| Formula | Space group | Case | Method | Hull distance of the fully Na-depleted structure [meV per atom] |
|---|---|---|---|---|
| Na2Mn2As2O7(AsO4) | No. 1 | element: Na | r2SCAN+U | 39 |